DFT results

Calculations on interstitial fluorine in amorphous indium gallium zinc oxide (In:Ga:Zn = 2:3:1) (site average) with HISS + transition-state theory with r2SCAN prefactors (remark: a learned potential made the glass; not checked against measurements; a lower hop is often missed; one hop doesn't show how mobile it is) yield a decimal logarithm of the per-second rate for F hopping to another site over the lowest barrier, charge -1, at 100 °C of -2.5, a decimal logarithm of the per-second rate for F hopping to another site over the lowest barrier, charge -1, at 250 °C of 1.9 and a decimal logarithm of the per-second rate for F hopping to another site over the lowest barrier, charge -1, at 400 °C of 4.3. With r2SCAN + transition-state theory, we obtain for interstitial fluorine in amorphous indium gallium zinc oxide (In:Ga:Zn = 1:1:2) (site average) (remark: a learned potential made the glass; not checked against measurements; a lower hop is often missed; one hop doesn't show how mobile it is) a decimal logarithm of the per-second rate for F hopping to another site over the lowest barrier, charge -1, at 100 °C of -2.0, a decimal logarithm of the per-second rate for F hopping to another site over the lowest barrier, charge -1, at 250 °C of 2.3 and a decimal logarithm of the per-second rate for F hopping to another site over the lowest barrier, charge -1, at 400 °C of 4.6. With DD-PBE0 + transition-state theory with r2SCAN prefactors, we obtain for V_O(2H) in amorphous InGaZnO₄ obtained with a 270 K/ps quench (site average) (remark: a learned potential made the glass; not checked against measurements; in r2SCAN it would probably ionise first at some sites) a log10(Γ/s⁻¹) of the minimum-barrier 2 H(metal) → H(metal) + hydroxyl transition, q = 0, T = 100 °C of -3.1, a log10(Γ/s⁻¹) of the minimum-barrier 2 H(metal) → H(metal) + hydroxyl transition, q = 0, T = 250 °C of 1.6 and a log10(Γ/s⁻¹) of the minimum-barrier 2 H(metal) → H(metal) + hydroxyl transition, q = 0, T = 400 °C of 4.3. Calculations on H interstitial in an amorphous In-Zn mixed oxide (In:Zn = 1:1 by moles of metal) (site average) with DD-PBE0 + transition-state theory with r2SCAN prefactors (remark: a learned potential made the glass; not checked against measurements; leaves out hops that are too fast for the theory, which lowers the mean) yield a log10(rate/s⁻¹) at T = 400 °C, Grotthuss-type proton hop from O to O with the lowest barrier, charge +1 of 8.1.